CaMgTl$_2$Cl$_6$ (R$\bar{3}$, rhombohedral) by MACE-MPA-0 (machine-learned potential) => C$_{11}$ 31.10 GPa, C$_{12}$ 30.36 GPa, C$_{13}$ 18.02 GPa, C$_{33}$ 38.05 GPa, C$_{44}$ -8.52 GPa